| Crystal | Symmetry | Theory | ΔHf [eV per atom] |
|---|---|---|---|
| Ba3GeO4 | Pmn21 | DFT-HSE06 | -2.28 |
| AuGaSe₂ | Cc, #9 | rev-vdW-DF2 | -0.33 |
| RbGd₂CuS₄ | Cmcm, #63 | DFT-r2SCAN | -1.89 |
| Mg₃ZnSe₄ | P4̄3m, #215 | r2SCAN+rVV10 | -1.28 |